Simulation summary

According to r²SCAN+U, Ca3Cr2Ti3O12 in #230 has a mean Bader charge on calcium atoms of 1.62 e, a mean Bader charge on chromium atoms of 1.92 e, a mean Bader charge on titanium atoms of 2.25 e and a mean Bader charge on oxygen atoms of -1.29 e. At the r²SCAN+rVV10 level, Sr4InS5 in I4 shows a Fermi-level density of states of 0.15 per eV per atom. At the r²SCAN level, ScIr2Ga in Fm-3m shows an interband ε2 at 0.5 eV of 39, an interband ε2 at 0.75 eV of 29, an interband ε2 at 1 eV of 30, an interband ε2 at 1.25 eV of 33, an interband ε2 at 1.5 eV of 32 and an interband ε2 at 2 eV of 29. At the r²SCAN level, Ca3LaP2N in Immm shows a bulk modulus divided by modulus of rigidity of 1.59, a longitudinal sound velocity of 6.06 km/s, a transverse acoustic velocity of 3.55 km/s, a Debye velocity of 3.93 km/s, a TD of 406 K and a minimum lattice thermal conductivity κ_min of 0.88 W m⁻¹ K⁻¹.